Calculated properties

According to HSE06, interstitial hydrogen in amorphous tin zinc oxide (Sn:Zn = 1:1) (model 5 (155 atoms/cell)) (remark: a learned potential made the glass; the activation energy is too high, to judge by measurements on In-Ga-Zn oxides) has a percolation threshold energy for long-range hopping above the most stable site, charge state +1 of 1.24 eV. At the rev-vdW-DF2 level, the reaction Ni(dmap)2* → Ni(dmap)* + dmap* on Ni/Si-terminated NiSi(111) precovered with 10.4 O per nm² (1.54 nm² cell, dmap: 1-dimethylamino-2-propoxide) (remark: this method missed its lab check on clean surfaces' barriers; the surface itself rearranges; the layer rearranges into a lower form than its reference; the layer has a lower arrangement that the search missed; the barrier may be far too high, as the path may not begin at the reactant's lowest pose; counts from the reactant's rearranged layer; the top may be too high, as its layer is in a higher form than the reactant's; may include a further rebuilding of the surface; a lower path may have been missed) shows a reverse reaction barrier with respect to separately adsorbed products of 5.09 eV. At the HSE06 ΔSCF level, a Si atom (bonded to 1 O at 1.63 Å, 1 C at 1.86 Å and 2 Ge at 2.37 Å; bonded to the added C; 0.4 Å into the Si0.75Ge0.25 from the Si0.75Ge0.25/SiO2 interface at the channel's lower face) at a Si dangling bond (backed by two Ge and one O) with added CH3 (charge 0; 1.1 Å into the amorphous SiO2 from the Si0.75Ge0.25/SiO2 interface at the channel's lower face) in a stack of HfO₂/SiO₂ gate stack on Si₀.₇₅Ge₀.₂₅(001) biaxially strained to Si (remark: atoms' shifts narrowly missed their lab check; one small model of the interface; the alloy is an ordered stand-in; the frozen core made Si's shifts 12% too large in test molecules) shows a Si 2p core-level shift relative to the same atom in the defect-free structure of -0.09 eV. At the HSE06 level, interstitial In near the interface of amorphous HfO2 on amorphous In3GaZn2O8 (2.3 Å into the amorphous In3GaZn2O8 from interface 1, bonded to 5 O at charge +3, bonded to 1 In + 4 O at charge +1, Fermi level at the VBM of amorphous In3GaZn2O8, against tetragonal In) (remark: one site in one model; includes a wider rearrangement of the stack; a hybrid's energy for a metal is a doubtful reference; not checked against measurements) shows a defect formation energy E_f for q = +3 of -5.73 eV and a defect formation energy E_f for q = +1 of -1.06 eV. According to a mean-field microkinetic model on r2SCAN+rVV10//rev-vdW-DF2 (worse than guessing on published processes), the thermal ALD recipe for Ni on Ni(111) (Ni(acac)2 dose, purge, H₂O dose, purge) (doses: 10 Pa for 2 s then 100 Pa for 10 s, with 5 s purges, acac: acetylacetonate) (remark: this model missed its lab check; the model has no sink for the precursor's carbon, so any that stays limits growth; self-limited growth) has a net growth per cycle (GPC) of Ni at 300 °C of 1.6 atoms/nm² and a net growth per cycle (GPC) of Ni at 400 °C of 2.4 atoms/nm². At the rev-vdW-DF2 level, Ni(CH3C(O)CHC(CH2)O) adsorbed on Al-terminated NiAl(100) shows a nearest surface Al distance from adsorbate Ni of 2.32 Å, a shortest nickel-nickel bond from adsorbate to surface of 2.73 Å, a nearest surface Al distance from adsorbate C of 2.16 Å, a nearest surface Al distance from adsorbate O of 1.86 Å, an intra-adsorbate Ni–C bond length of 2.18 Å and a longest carbon-carbon bond length in the adsorbate of 1.53 Å. At the rev-vdW-DF2 level, an ordered monolayer of the carboxylic acid C9H18O2 (R-COOH → RCOO* + H*, R = octyl, H* on a surface anion) on bare tetragonal SrTiO3(001), SrO-ended (packing density 3.3 molecules/nm², 1 per supercell) (remark: this kind of calculation missed its lab check) shows a film thickness from the topmost atom of the uncoated substrate to the topmost atom of the monolayer, ignoring hydrogen of 8.0 Å. According to PBE0-D3(BJ)/SMD//B3LYP-D4 with no outer waters, the aqueous equilibrium [Ag(C2H4NO2)(H2O)3] + C2H4NO2⁻ ⇌ [Ag(C2H4NO2)2]⁻ + 3 H2O (ligand, in any protonation state: glycinate) (remark: the same calculation in ωB97M-V/SMD missed its lab check; the method's mean absolute error on like measurements is 10.0 log units) has a log₁₀ K_bind (25 °C) of 9.6. At the HSE06 ΔSCF on r2SCAN+rVV10 geometries level, a surface Hf atom (bonded to 6 O, and to Br of the adsorbate; 3.1 Å below the adsorbate-free surface's top heavy atom) beside reacted SiBr4 (split into Br3Si (on O) and Br (on Hf)) on non-crystalline HfO₂ carrying 6.7 OH per nm² of surface (areal coverage of 0.84 per square nanometer) (remark: its lab check passed, but had no case like this; one small patch, and a learned potential made the glass; its calibration, in a metal, may not carry over; other products may be lower; less sure for a transition metal in a compound) shows a Hf 4f7/2 BE (vs. E_vac of the adsorbate-free surface, one-point calibration to experiment) of 21.08 eV. At the r2SCAN level, interstitial Sb in RuSi in Pm-3m (remark: not checked against measurements; it pushes an atom of Si off its site) shows an E_sol(Sb) vs. bulk Sb of 9.36 eV. According to r2SCAN ΔSCF on r2SCAN+rVV10 geometries, an O atom (bonded to C, and to Ge of the surface) of intact adsorbed EtCOOH on bare (100)-oriented germanium surface with asymmetric dimers in a primitive (2×2) pattern (areal coverage of 0.78 per square nanometer) (remark: not checked against measurements; less sure, as electrons probably drifted into a level that the hole pulls down) has a core-level O 1s binding-energy shift relative to O bonded to C in gaseous EtCOOH of -0.19 eV and a final-state (screening) part of the O 1s shift (relative to O bonded to C in gaseous EtCOOH) of -2.56 eV. According to optB88-vdW//rev-vdW-DF2, the reaction Ir(hfac)(CO)2* → Ir(CO)2* + hfac* on Ir(211) precovered with 7.7 O per nm² (1.82 nm² cell, hfac: hexafluoroacetylacetonate) (remark: the same calculation in rev-vdW-DF2 missed its lab check on clean surfaces' barriers; it binds differently on the clean surface) has a change in apparent activation energy relative to the clean surface, both measured from the gas phase of 3.24 eV. According to r2SCAN molecular dynamics, one impact of a neutral 25 eV Ar atom on α-cristobalite SiO₂(101), Si–H coverage 4.9 nm⁻² (normal incidence, impact parameters 0.66 Å to H (0.8 Å above the surface) and 1.16 Å to Si (0.5 Å below), slab at 0 K, depth measured from the topmost host atom, positive inward) (remark: the total energy wasn't well conserved; one trajectory, not a mean) has an E_kin,slab(t = 218.8 fs) of 6.82 eV and an E_kin,slab(t = 542.8 fs) of 4.06 eV. At the DD-PBE0 level, substitutional F on the O site in amorphous In-Ga-O (In:Ga = 1:2) (remark: a learned potential made the glass; not checked against measurements) shows a standard deviation over sites of the Fermi level, counted upwards from the conduction band minimum, at which the ion takes two electrons and parts into a neutral O vacancy and a distant ion (charge +1) of 0.27 eV. According to HSE06, interstitial boron near the interface between amorphous Al₂O₃ and the underlying amorphous InGaZn₄O₇ (amorphous InGaZn₄O₇ layer, 1.2 Å away from interface 1, bonded to 3 oxygen atom(s) when the charge is +3 and 3 when it is +1) (remark: one site in one model; includes a wider rearrangement of the stack; not converged with the cell's size; its depth differs with its charge; this method missed its lab check) has an effective U for charge state +2 of -3.34 eV. At the level of a mean-field microkinetic model on optB88-vdW//rev-vdW-DF2 (worse than guessing on published processes), thermal ALD of tungsten on W(110) with W(CO)₆ as the precursor, followed by O₂ and then NH₃ (doses: 10 Pa for 2 s then 100 Pa for 10 s then 100 Pa for 10 s, with 5 s purges) (remark: this model missed its lab check; the model has no sink for the precursor's carbon, so any that stays limits growth; saturation is unsure, as dense layers rebuild the surface; self-limited growth, with solid W17O47 favoured) shows a net growth per cycle (GPC) of W at 100 °C of 0.31 atoms/nm², a net growth per cycle (GPC) of W at 200 °C of 2.9 atoms/nm² and a net growth per cycle (GPC) of W at 400 °C of 3.8 atoms/nm².